Computed values

## ferroelectric o-phase (Pca21) Hf₀.₅Zr₀.₅O₂ (001) layer between two grounded Ti-terminated TiN (111) contacts, 8 cation planes thick, ordered alloy, rock-salt TiN strained to fit the film, abrupt single-domain model, polarization counted from cubic fluorite, polarized from bottom to top, with one added O atom between cation planes 3 and 4 from the bottom, one per 79 Å², neutral cell
spin-polarized r2SCAN+rVV10 on geometries relaxed without spin results
remark: not checked against measurements; the film became distorted at an interface
added-O formation energy with O₂ at 0 K as reference, no corrections: -3.14 eV